Computed values

Crystal & Space group & System & expt. & Method & Remark & Result \\
\hline
Cu3Au-type PtNi$_{3}$ & - & at a pressure of 4 GPa & - & DFT (PBE) & without LO-TO splitting & highest phonon wavenumber at q = 0 (without LO–TO splitting) 259 cm⁻¹ \\
ZrTiO$_{4}$ (zirconium titanate) & Cmmm & -2.4% biaxial (100) strain at constant perpendicular cell length & ZrTiO4 (Pbcn): refractive index 2.2 (film, at 500 nm) & DFT (PBE) & - & wavenumber of the lowest-lying optical phonon at the Brillouin zone centre (negative if imaginary) -50.37 cm⁻¹; average electronic part of the relative permittivity 6.374; direction-averaged n(0) 2.525 \\
Zr2Ta5C7 & C2/m & - & - & MACE-MPA-0 (machine-learned potential) & - & wavenumber of the lowest-lying optical phonon at the Brillouin zone centre (negative if imaginary) 98.55 cm⁻¹ \\
Cs$_{3}$As$_{5}$O$_{9}$ & P31m & - & - & DFT (r2SCAN) & - & heat of formation -1.55 eV/atom \\
TiSiC2 & P3m1 & - & - & DFT (r2SCAN) & - & wavenumber of the lowest-lying optical phonon at the Brillouin zone centre (negative if imaginary) 101.0 cm⁻¹; average electronic part of the relative permittivity 11.24; direction-averaged n(0) 3.353 \\
Ge$_{2}$BiGaTe$_{5}$ & P3m1 & -3% equibiaxial strain in (0001) & - & rev-vdW-DF2 & - & lattice parameter a 4.092 Å; unit cell dimension c 17.45 Å; crystallographic density D$_{x}$ 6.970 g cm⁻³; average nearest-neighbor distance 2.911 Å; min. Ga–1NN distance 2.746 Å; longest Ga bond length in the first coordination shell 3.057 Å \\
YPt2InAs & P4/nmm & on the lattice of YPt2InSb & - & DFT (PBEsol) & - & DOS within ~0.2 eV of E$_{F}$ 0.621 states/eV per atom \\
Ta6V3Co3C2 & Imm2 & - & - & DFT (PBE) & - & calculated lowest unoccupied minus highest occupied band energy on the Brillouin-zone sampling grid (can exceed the band gap, 0 if smaller than 0.1 eV) 0.00 eV \\
NiCO$_{3}$ (nickel(II) carbonate) & R-3c & - & - & DFT (LDA) & doubtful & CBM effective mass 6.01 mₑ \\
MgCdSe$_{2}$ & R3m & - & - & DFT (LDA) & - & crystallographic density D$_{x}$ 4.684 g cm⁻³; average nearest-neighbor distance 2.556 Å; lattice parameter a 4.204 Å; unit cell dimension c 20.47 Å; average distance from the Cd site to its 4 nearest neighbors 2.593 Å \\
SrAl$_{2}$ZrO$_{6}$ & R32 & - & - & DFT (PBE) & - & calculated band gap E$_{g}$ 3.62 eV \\
chalcopyrite silver indium diselenide & - & +2% biaxial (001) strain at constant perpendicular cell length & - & DFT (LDA) & - & wavenumber of the lowest-lying optical phonon at the Brillouin zone centre (negative if imaginary) 34.78 cm⁻¹ \\